Simulation summary

formula; symmetry; method; remark; highest Γ-point phonon frequency [cm-1]
monoclinic Ti₄CO₅; C2/m, no. 12; PBEsol; without LO-TO splitting; 720